PbAlO(BO<sub>3</sub>) [Pnma] / HSEsol / calculated least direct gap: 4.07 eV
rhombohedral B<sub>4</sub>C, structure from r2SCAN relaxation / B3LYP / calculated least direct gap: 3.03 eV; vs observed: band gap = 2.09 eV (boron carbide, exact stoichiometry not stated; later revised value)